Calculated properties

compound	symmetry	case	functional	remark	result
YZrPSe	R3m	neutral Se interstitial, 28-atom cell, from the pure elements	PBEsol	-	formation energy 2.5 eV
orthorhombic Ru3RhAl4	Fmmm	-	BEEF-vdW	doubtful	DOS near EF (about ±0.4 eV) 0.612 states/eV per atom
Bi2InSb3Te9	P3m1	-	vdW-DF3-opt1	-	computed occupied-unoccupied gap 0.119 eV
orthorhombic V2Pd	Fmmm	-	HSEsol	-	computed VBM–CBM gap 0.0 eV